* Cu₂C (copper carbide) (space group Fm3̄m): DFT (PBEsol) (remark: without LO-TO splitting) highest phonon wavenumber at q = 0 (without LO–TO splitting) 354 1/cm
* InAl₃AsBi₃ (space group Amm2): DFT (PBEsol) Hill shear modulus 22.35 GPa, aggregate Young's modulus Y (VRH) 57.65 GPa, νH 0.290, polycrystalline P-wave velocity 3.539 km s⁻¹, shear sound speed (polycrystalline) 1.925 km s⁻¹, elastic-constant Debye temperature TD 203.8 K
* FeCo₄Ge₃ (iron cobalt germanide) (space group P4/mmm): DFT (PBEsol) near-Fermi-level density of states (DOS, window half-width ≈ 0.2 eV) 0.858 states/eV per atom, degree of spin polarisation around EF -47.22 %, Hill shear modulus 38.20 GPa, aggregate Young's modulus Y (VRH) 107.0 GPa, c11 212.1 GPa, c12 187.8 GPa
* InGa4P3As2 (space group R3m): GFN1-xTB (tight binding) lowest zone-center optical phonon frequency (negative if imaginary) 33.00 1/cm
* CaLa₂ZrO₆ (calcium lanthanum zirconium oxide) (space group R3): EV93 ε∞ (isotropic average) 4.372, directionally averaged long-wavelength refractive index 2.091, extraordinary minus ordinary refractive index -0.070
* LaAlTa₂O₈ (lanthanum aluminum tantalum oxide) (space group P2/m): DFT (r2SCAN) volume 12 Å^3/atom
* zinc germanium diarsenide (space group Pna2₁): mTASK computed smallest valence-to-conduction band gap at the same k-point 1.193 eV; vs lab value: ZnGeAs2 (chalcopyrite, I-42d): band gap 1.16 eV
* HfSnSe2Te2 (space group P3m1): DFT-LDA near-Fermi-level density of states (DOS, window half-width ≈ 0.2 eV) 0.276 states/eV per atom
* RbCuSeTe2 (space group C2/c): hybrid DFT (HSE06) (remark: doubtful: it includes the strain energy of another functional's geometry) formation enthalpy -0.4 eV atom⁻¹
* dinickel boride (space group C2/m): hybrid DFT (HSE06) formation enthalpy -0.2 eV atom⁻¹; vs lab value: Ni2B (tetragonal, I4/mcm): formation enthalpy -63.8 kJ/mol (298 K)
* FrGaO₂ (francium gallium oxide) (space group I4̄2d), -3.6% isotropic strain within the (001) plane: DFT (PBEsol) (remark: without LO-TO splitting) highest phonon wavenumber at q = 0 (without LO–TO splitting) 809 1/cm
* Ni₄HgSb (nickel mercury antimonide) (space group C2/m): AM05 (remark: doubtful: it includes the strain energy of another functional's geometry) formation enthalpy 0.0 eV atom⁻¹
* Ir2Ni (space group P-3m1), +2% uniaxial strain along [11-20]: r2SCAN+rVV10 net spin moment 0.2 μB/atom
* NbNi2Ag (space group P4/mmm): DFT (r2SCAN) (remark: without LO-TO splitting) highest phonon wavenumber at q = 0 (without LO–TO splitting) 235 1/cm
* HfTa2Mo3C6 (space group P4/mmm): DFT-LDA near-Fermi-level density of states (DOS, window half-width ≈ 0.4 eV) 0.454 states/eV per atom
* AZTS (space group Pc), -0.75% isotropic strain within the (001) plane: hybrid DFT (HSE06) volume 23 Å^3/atom
* BeCu2Br4 (space group I-42m): GFN1-xTB (tight binding) (remark: without LO-TO splitting) highest phonon wavenumber at q = 0 (without LO–TO splitting) 520 1/cm
* Ag₂Sc₂S₃Se (space group C2), -1% isotropic strain within the (001) plane: DFT (r2SCAN) computed electronic band gap 2.0 eV
* ScAsS (space group P4/nmm): PET-OMat-S (machine-learned potential) c44 37.29 GPa, νH 0.255, polycrystalline P-wave velocity 5.893 km s⁻¹, shear sound speed (polycrystalline) 3.379 km s⁻¹, elastic-constant Debye temperature TD 423.7 K
* niobium digermanide (space group Fddd): hybrid DFT (HSE06) K0 155 GPa
* InAlTe₃ (indium aluminum telluride) (space group R32): DFT (r2SCAN) formation enthalpy -0.4 eV atom⁻¹
* Cu₂HgBrCl₂I (space group P1), +1.6% biaxial strain in (001), no Poisson relaxation: hybrid DFT (HSE06) (remark: without LO-TO splitting) highest phonon wavenumber at q = 0 (without LO–TO splitting) 210 1/cm
* BeAu₂SiTe₄ (space group I4̄): DFT (PBEsol) (remark: without LO-TO splitting) highest phonon wavenumber at q = 0 (without LO–TO splitting) 440 1/cm
* BaSn2O3 (space group C2/c): DFT (PBEsol) K0 44 GPa
* Co₂MnNiB₂ (cobalt manganese nickel boride) (space group Fmm2), sheared by +1.5% between the [001] and [100] axes: MACE-MPA-0 (machine-learned potential) (remark: without LO-TO splitting) highest phonon wavenumber at q = 0 (without LO–TO splitting) 498 1/cm
* TaWSiC₃ (space group P3m1): DFT (PBEsol) lowest zone-center optical phonon frequency (negative if imaginary) 71.27 1/cm
* LuHgOS (space group Cmme): DFT (r2SCAN) crystal density 9.346 g/cm3, average nearest-neighbor distance 2.497 Å, cell parameter a 5.447 Å, b-axis length 5.455 Å, length of lattice vector c 10.13 Å, mean bond length between the Hg site and its 2 nearest neighbours 2.724 Å
* ZrPt2S2Te4 (space group P3m1): rVV10 near-Fermi-level density of states (DOS, window half-width ≈ 0.2 eV) 0.473 states/eV per atom
* CdAlSbS (space group R3m): DFT (PBEsol) volume 27 Å^3/atom
* Rb₂Ag₂SeTe (space group P6̄m2): AM05 (remark: doubtful: the gap is so narrow that the bands may be crossed or inverted) computed electronic band gap 0.0 eV
* Ca₂SeTe (space group P6̄m2): DFT (PBEsol) computed electronic band gap 2.0 eV
* intermetallic ScHfPtPd (space group F4̄3m): optB88-vdW near-Fermi-level density of states (DOS, window half-width ≈ 0.2 eV) 0.821 states/eV per atom, mean Fermi speed 4.681 10⁵ m/s